{"formula": "Pb3ZrHf2O9", "sg": "P4/mmm", "xc": "r²SCAN", "remark": "doubtful", "directional harmonic mean hole mass ⟨1/mh*⟩⁻¹ [m_0]": 0.502}
{"formula": "BaSrTiPbO6", "sg": "Pmm2", "xc": "r²SCAN", "remark": "doubtful", "directional harmonic mean hole mass ⟨1/mh*⟩⁻¹ [m_0]": 1.244}
{"formula": "TiGeSiO6", "sg": "P2", "case": "uniaxial strain ∥ [001]: -3.6%, transverse dimensions constant", "xc": "GGA-PBEsol", "directional harmonic mean hole mass ⟨1/mh*⟩⁻¹ [m_0]": 2.345, "strain energy per atom [meV atom⁻¹]": 9.684, "longitudinal stress in uniaxial tension (+) or compression (−) [GPa]": -4.773}
{"formula": "zinc-blende BP", "sg": "F-43m", "xc": "r²SCAN", "directional harmonic mean hole mass ⟨1/mh*⟩⁻¹ [m_0]": 0.265}
{"formula": "CdSSe4", "sg": "Pmn2_1", "xc": "GGA-PBEsol", "directional harmonic mean hole mass ⟨1/mh*⟩⁻¹ [m_0]": 0.543}
{"formula": "LiCuO", "sg": "I4/mmm", "xc": "GLLB-SC", "directional harmonic mean hole mass ⟨1/mh*⟩⁻¹ [m_0]": 2.996}
{"formula": "GeSc2TiO6", "sg": "R3", "xc": "LDA", "remark": "doubtful", "directional harmonic mean hole mass ⟨1/mh*⟩⁻¹ [m_0]": 5.686}
{"formula": "ordered SnS0.5Se1.5", "case": "atomically thin sheet", "xc": "PW91", "directional harmonic mean hole mass ⟨1/mh*⟩⁻¹ [m_0]": 0.381}
{"formula": "Ba3ZrTi2O9", "sg": "P4mm", "case": "at 15 GPa", "xc": "GLLB-SC", "remark": "doubtful", "directional harmonic mean hole mass ⟨1/mh*⟩⁻¹ [m_0]": 1.538}
{"formula": "orthorhombic tridymite (silica)", "sg": "C222_1", "case": "uniaxial strain ∥ [010]: +3%, transverse dimensions constant", "xc": "GLLB-SC", "remark": "doubtful", "directional harmonic mean hole mass ⟨1/mh*⟩⁻¹ [m_0]": 4.577}
{"formula": "ordered Mg0.75Zn0.25O", "sg": "Pm-3m", "xc": "GGA-PBEsol", "remark": "doubtful", "directional harmonic mean hole mass ⟨1/mh*⟩⁻¹ [m_0]": 0.941}
{"formula": "ordered Si1.25Ge1.75N4", "sg": "P1", "xc": "GGA-PBE", "remark": "doubtful", "directional harmonic mean hole mass ⟨1/mh*⟩⁻¹ [m_0]": 1.472}
{"formula": "sodium orthogermanate", "sg": "P-1", "xc": "GGA-PBEsol", "remark": "doubtful", "directional harmonic mean hole mass ⟨1/mh*⟩⁻¹ [m_0]": 6.010}
{"formula": "Au4NBr", "sg": "P-43m", "xc": "GGA-PBEsol", "directional harmonic mean hole mass ⟨1/mh*⟩⁻¹ [m_0]": 0.350, "polycrystalline shear modulus in the Voigt-Reuss-Hill approximation [GPa]": 2.87, "E_Hill [GPa]": 8.50, "second-order elastic constant C11 [GPa]": 81.03, "second-order elastic constant C12 [GPa]": 76.49}
{"formula": "Zn2HfSnO6", "sg": "R3", "xc": "WC", "remark": "doubtful", "directional harmonic mean hole mass ⟨1/mh*⟩⁻¹ [m_0]": 4.062}
{"formula": "zirconium germanate", "sg": "I-4m2", "case": "at 2 GPa", "xc": "r²SCAN", "directional harmonic mean hole mass ⟨1/mh*⟩⁻¹ [m_0]": 5.050}
{"formula": "ordered Ge0.5Si2.5N4", "sg": "Pm", "xc": "GFN1-xTB (tight binding)", "directional harmonic mean hole mass ⟨1/mh*⟩⁻¹ [m_0]": 1.848}
{"formula": "MgSn5O6", "sg": "P4mm", "xc": "rev-vdW-DF2", "directional harmonic mean hole mass ⟨1/mh*⟩⁻¹ [m_0]": 1.324}
{"formula": "ordered W0.75Mo0.25SeTe", "sg": "Pmm2", "case": "uniaxial strain ∥ [001]: +2%, transverse dimensions constant", "xc": "GGA-PBEsol", "directional harmonic mean hole mass ⟨1/mh*⟩⁻¹ [m_0]": 1.137}
{"formula": "tetragonal Ruddlesden-Popper Sr3Hf2O7", "sg": "I4/mmm", "case": "at 4.5 GPa", "xc": "r²SCAN", "directional harmonic mean hole mass ⟨1/mh*⟩⁻¹ [m_0]": 1.372}
{"formula": "Y2InN3", "sg": "P-3m1", "xc": "LDA", "directional harmonic mean hole mass ⟨1/mh*⟩⁻¹ [m_0]": 0.438}
{"formula": "rubidium chloride", "sg": "Fm-3m", "case": "lattice fixed to that of KCl", "xc": "r²SCAN", "remark": "doubtful", "directional harmonic mean hole mass ⟨1/mh*⟩⁻¹ [m_0]": 1.408}
{"formula": "Y3CF5", "sg": "P-62m", "xc": "GGA-PBEsol", "remark": "doubtful", "directional harmonic mean hole mass ⟨1/mh*⟩⁻¹ [m_0]": 0.570}
{"formula": "Mg2ZnO3", "sg": "P-3m1", "xc": "GGA-PBEsol", "directional harmonic mean hole mass ⟨1/mh*⟩⁻¹ [m_0]": 1.062}
{"formula": "cubic cesium antimonide", "case": "at 0.5 GPa", "xc": "GGA-PBE", "directional harmonic mean hole mass ⟨1/mh*⟩⁻¹ [m_0]": 0.619}
{"formula": "GaAlS3", "sg": "Cc", "case": "+0.75% biaxial strain in the (001) plane", "xc": "GLLB-SC", "remark": "doubtful", "directional harmonic mean hole mass ⟨1/mh*⟩⁻¹ [m_0]": 1.189}
{"formula": "ordered Ga0.25Al0.75N", "sg": "P-43m", "xc": "GGA-PBEsol", "remark": "doubtful", "directional harmonic mean hole mass ⟨1/mh*⟩⁻¹ [m_0]": 0.627}
{"formula": "MgZnNBr", "sg": "R3m", "case": "at 1 GPa", "xc": "r2SCAN+D3(BJ)", "directional harmonic mean hole mass ⟨1/mh*⟩⁻¹ [m_0]": 0.680}
{"formula": "ZrWO5", "sg": "Pm", "xc": "r²SCAN", "directional harmonic mean hole mass ⟨1/mh*⟩⁻¹ [m_0]": 1.937}
{"formula": "Rb5AgTe3", "sg": "P-62m", "xc": "GGA-PBEsol", "remark": "doubtful", "directional harmonic mean hole mass ⟨1/mh*⟩⁻¹ [m_0]": 2.578}
{"formula": "SbBN2", "sg": "R3", "xc": "PBE+D3(BJ)", "remark": "doubtful", "directional harmonic mean hole mass ⟨1/mh*⟩⁻¹ [m_0]": 3.221}
{"formula": "Sc3GaAl2N6", "sg": "Cm", "case": "applied [100]–[001] shear of +1.12%", "xc": "GGA-PBE", "directional harmonic mean hole mass ⟨1/mh*⟩⁻¹ [m_0]": 1.583}